{"formula": "Zn3Al3Ga2", "sg": "R-3m", "xc": "DFT-LDA", "remark": "doubtful: the cell and its end members may not have kept one structure", "excess enthalpy over a mechanical mixture of R-3m Zn3Ga5 and R-3m Zn3Al5 [meV atom⁻¹]": 5.747}